GGA-PBEsol gives a neutral C-site vacancy (V(C)) (next to 3 Nb and 1 Si) in NbSiC2 [R3m] (28-atom host supercell) an average DOS within approximately ±0.4 eV of the Fermi level of 0.389 states/eV per atom. LDA gives ZrPtGe2 [Pmma] an average DOS within approximately ±0.4 eV of the Fermi level of 0.499 states/eV per atom. GGA-PBE gives GaAlNAs [P3m1] an average DOS within approximately ±0.4 eV of the Fermi level of 0.137 states/eV per atom. GGA-PBE gives Fe substituting for Al (site 3 of 4) in TiTaAl4 [Amm2] (1 in 24) an average DOS within approximately ±0.4 eV of the Fermi level of 0.441 states/eV per atom, a spin polarisation in the vicinity of the Fermi level of -5.14 %, a net spin magnetic moment per cell of 1.621 μB and a maximum local spin moment of 1.937 μB. GFN1-xTB (tight binding) gives a Ta substitutional on Nb (Ta(Nb)) in NbWSe4 [P-6m2] (1 out of 4) an average DOS within approximately ±0.4 eV of the Fermi level of 0.508 states/eV per atom. GGA-PBE predicts that Sc4CN3 [Pm-3m] has an average DOS within approximately ±0.4 eV of the Fermi level of 0.251 states/eV per atom, a Voigt–Reuss–Hill shear modulus of 133.1 GPa, a Young's modulus (Voigt–Reuss–Hill average) of 322.3 GPa, a highest Γ-point phonon frequency of the simulation cell of 523.1 cm⁻¹, a ΔH_mix relative to ScN (Fm-3m) and ScC (Fm-3m) of 21.7 meV per atom and a νH of 0.211. GGA-PBEsol gives FeCoNiPt [Imm2] an average DOS within approximately ±0.4 eV of the Fermi level of 1.100 states/eV per atom, a spin polarisation in the vicinity of the Fermi level of -40.44 %, a maximum local spin moment of 2.657 μB and a ΔH_mix relative to FeCoNi2 (P4mm) and FeCoPt2 (P4mm) of -30.60 meV per atom. LDA+SOC gives Ag4Cu3Al [Pmm2] an average DOS within approximately ±0.4 eV of the Fermi level of 0.292 states/eV per atom. GGA-PBEsol gives ordered In0.5Ga0.5Bi [R3m] an average DOS within approximately ±0.4 eV of the Fermi level of 0.141 states/eV per atom. GGA-PBEsol gives a Zr substitutional on Nb (Zr(Nb)) in A15 Nb3Pt [Pm-3n] (1 out of 24) an average DOS within approximately ±0.4 eV of the Fermi level of 1.008 states/eV per atom. r2SCAN+SOC gives a neutral Pd antisite on the Lu site (Pd(Lu)) in LuPdIn [P31m] (27-atom host supercell) an average DOS within approximately ±0.4 eV of the Fermi level of 0.534 states/eV per atom. GGA-PBEsol predicts that Hg substituting for In in InBP2 [R3m] (1 in 7) has an average DOS within approximately ±0.4 eV of the Fermi level of 0.168 states/eV per atom. GGA-PBEsol gives CaPdPb [P-62m] an average DOS within approximately ±0.4 eV of the Fermi level of 0.469 states/eV per atom. r²SCAN predicts that an Al substitutional on Si (Al(Si)) in K2PbSiTe4 [C2/m] (16.7% Al-doped) has an average DOS within approximately ±0.4 eV of the Fermi level of 0.416 states/eV per atom. LDA predicts that a neutral O vacancy (next to 2 Nb and 2 Ta) in BaTaNb2O6 [Amm2] (30-atom cell) has an average DOS within approximately ±0.4 eV of the Fermi level of 0.343 states/eV per atom. r²SCAN predicts that Ba2ZrTaO6 [Cmmm] has an average DOS within approximately ±0.4 eV of the Fermi level of 0.192 states/eV per atom. r²SCAN gives Al substituting for As in NbSiAs [P4/nmm] (1 in 8) an average DOS within approximately ±0.4 eV of the Fermi level of 0.247 states/eV per atom. GGA-PBE predicts that ordered InAs0.5Sb0.5 [R-3m] has an average DOS within approximately ±0.4 eV of the Fermi level of 0.533 states/eV per atom. r²SCAN gives a W substitutional on Ti (W(Ti)) in Zr3Ti2Si3 [P63/mcm] (1 out of 8) an average DOS within approximately ±0.4 eV of the Fermi level of 0.531 states/eV per atom. GGA-PBE gives Hf2ZrCN2 [Fmm2] an average DOS within approximately ±0.4 eV of the Fermi level of 0.226 states/eV per atom. r²SCAN predicts that Ni substituting for Al in VMn2Al [Fm-3m] (25% Ni) (remark: doubtful) has an average DOS within approximately ±0.4 eV of the Fermi level of 0.420 states/eV per atom, a spin polarisation in the vicinity of the Fermi level of 31.45 %, a net spin magnetic moment per cell of 17.57 μB and a maximum local spin moment of 3.348 μB. GGA-PBE gives Y substituting for Zr in AuBe5-type ZrNi5 [F-43m] (1 in 4) (remark: doubtful) an average DOS within approximately ±0.4 eV of the Fermi level of 1.204 states/eV per atom, a spin polarisation in the vicinity of the Fermi level of -23.71 % and a net spin magnetic moment per cell of 3.005 μB. revPBE gives In2BAs3 [P3m1] ((0001) biaxial strain ε∥ = +3%, ordered-cell indexing) an average DOS within approximately ±0.4 eV of the Fermi level of 0.071 states/eV per atom. PBE+D3(BJ) gives Ca2FeO3Cl [P4/nmm] (remark: doubtful) an average DOS within approximately ±0.4 eV of the Fermi level of 0.307 states/eV per atom and a spin polarisation in the vicinity of the Fermi level of -58.14 %. GGA-PBEsol predicts that a Ge substitutional on Si (Ge(Si)) in TaSi2 [P3212] (1 out of 18) has an average DOS within approximately ±0.4 eV of the Fermi level of 0.310 states/eV per atom. GGA-PBE predicts that In2Sc2Se3Te3 [Imm2] has an average DOS within approximately ±0.4 eV of the Fermi level of 0.320 states/eV per atom. LDA predicts that Zr6NiTe2 [P-62m] has an average DOS within approximately ±0.4 eV of the Fermi level of 0.731 states/eV per atom. r²SCAN gives a neutral Si antisite on the Mo site (Si(Mo)) in ordered W0.5Mo0.5Si2 [Cmmm] (48-atom host supercell) an average DOS within approximately ±0.4 eV of the Fermi level of 0.235 states/eV per atom. GGA-PBEsol predicts that a neutral N-site vacancy (V(N)) (site 1 of 2) in Ti2HfCN2 [Imm2] (30-atom host supercell) has an average DOS within approximately ±0.4 eV of the Fermi level of 0.336 states/eV per atom. GGA-PBE predicts that a neutral Sc vacancy (14-fold site) in Sc2In [P63/mmc] (36-atom cell) has an average DOS within approximately ±0.4 eV of the Fermi level of 1.096 states/eV per atom. GGA-PBE gives SnSiGe2 [R3m] an average DOS within approximately ±0.4 eV of the Fermi level of 0.082 states/eV per atom. r²SCAN predicts that Ag6InSn [P4/mmm] has an average DOS within approximately ±0.4 eV of the Fermi level of 0.310 states/eV per atom.